Computed values

DFT-r2SCAN run on c-Si, pair made of Cl at an interstitial site and a substitutional Se impurity, q = +1 (remark: such values missed their lab check; one k-point can split like atoms by about 0.3 eV; the frozen core may make Si's shifts 10 to 20% too large) finished: Si 2p E_B(defective) − E_B(pristine) in the initial-state picture for an atom 4.0 Å from the defect centre = 0.27 eV, initial-state Si 2p core-level shift (CLS) in binding energy vs. pristine bulk, mean over 3 atoms 4.2 Å from the defect centre = 0.17 eV, Si 2p E_B(defective) − E_B(pristine) in the initial-state picture for an atom 4.4 Å from the defect centre = 0.27 eV, initial-state Si 2p core-level shift (CLS) in binding energy vs. pristine bulk, mean over 2 atoms 4.5 Å from the defect centre = 0.27 eV
DFT-r2SCAN run on 4H-SiC [P6₃mc], pair made of F at an interstitial site and F at an interstitial site, 4H, q = 0 (remark: such values missed their lab check; the frozen core may make Si's shifts 10 to 20% too large) finished: Si 2p E_B(defective) − E_B(pristine) in the initial-state picture for an atom 1.4 Å from the defect centre = 1.02 eV, Si 2p E_B(defective) − E_B(pristine) in the initial-state picture for an atom 2.2 Å from the defect centre = 0.22 eV, initial-state Si 2p core-level binding-energy shift relative to the perfect crystal, averaged over 2 atoms 2.8 Å from the defect center (3rd highest value among 3 site types at that distance) = 0.06 eV, initial-state Si 2p core-level binding energy shift relative to the pristine crystal for an atom 2.8 Å from the defect center (2nd highest value among 3 inequivalent site types at that distance) = 0.19 eV, initial-state Si 2p core-level binding-energy shift relative to the perfect crystal (single atom 2.8 Å from the defect center, highest value among 3 inequivalent sites at that distance) = 0.26 eV
DFT-r2SCAN run on α-quartz SiO₂ [P3₂21], pair made of a Si monovacancy and an O monovacancy, q = -2 (remark: such values missed their lab check; the frozen core may make Si's shifts 10 to 20% too large) finished: Si 2p E_B(defective) − E_B(pristine) in the initial-state picture for an atom 1.0 Å from the defect centre = -1.17 eV, Si 2p E_B(defective) − E_B(pristine) in the initial-state picture for an atom 2.3 Å from the defect centre = -1.02 eV, Si 2p E_B(defective) − E_B(pristine) in the initial-state picture for an atom 3.8 Å from the defect centre = -3.04 eV, Si 2p E_B(defective) − E_B(pristine) in the initial-state picture for an atom 4.0 Å from the defect centre = -0.45 eV, Si 2p E_B(defective) − E_B(pristine) in the initial-state picture for an atom 4.9 Å from the defect centre = -0.74 eV, Si 2p E_B(defective) − E_B(pristine) in the initial-state picture for an atom 6.2 Å from the defect centre = -0.86 eV
DFT-r2SCAN run on β-Si3N4 [P63/m], Sb on N's site, charge -2, on the N site with 3 Si at 1.73 to 1.74 Å (remark: such values missed their lab check; the frozen core may make Si's shifts 10 to 20% too large) finished: Si 2p E_B(defective) − E_B(pristine) in the initial-state picture for an atom 1.8 Å from the defect centre = -2.56 eV, Si 2p E_B(defective) − E_B(pristine) in the initial-state picture for an atom 1.9 Å from the defect centre = -1.53 eV, Si 2p E_B(defective) − E_B(pristine) in the initial-state picture for an atom 2.0 Å from the defect centre = -1.52 eV, Si 2p E_B(defective) − E_B(pristine) in the initial-state picture for an atom 3.0 Å from the defect centre = -0.72 eV, Si 2p E_B(defective) − E_B(pristine) in the initial-state picture for an atom 3.2 Å from the defect centre = -1.52 eV, Si 2p E_B(defective) − E_B(pristine) in the initial-state picture for an atom 3.6 Å from the defect centre = -1.48 eV